Crystal	Space group	Case	Method	BSE-calculated electron–hole binding energy of the lowest-lying spin-singlet exciton [eV]	Energy of the first bright exciton relative to the lowest singlet exciton [meV]	First bright exciton's total oscillator strength [per nm³]	First bright exciton's oscillator strength in its most strongly absorbed polarisation [per nm³]	Singlet–triplet energy gap ΔE_ST [meV]
SrCaO2	R-3m	gap: G0W0	the Bethe-Salpeter equation (on r²SCAN's bands)	0.536	0.000	0.83	1.2	55.6